We ran r2SCAN+D3(BJ) on a two-dimensional crystal of SrThBr6 (Pmma, #51) (1 ML) and found that its nearest-neighbor distance averaged over all atoms is 3.041 Å, its thickness between the outermost atoms is 9.649 Å, its unit cell dimension a is 4.361 Å and its b-axis length is 9.249 Å.